diamond cubic Si (Fd-3m, #227), Fe at an interstitial site adjacent to substitutional Zn, charge state 0, S = 2, approximately Cs symmetry by r2SCAN on HSE06 geometries → total net spin on iron atoms 2.85 electrons, total net spin on silicon atoms 1.04 electrons, total net spin on zinc atoms 0.10 electrons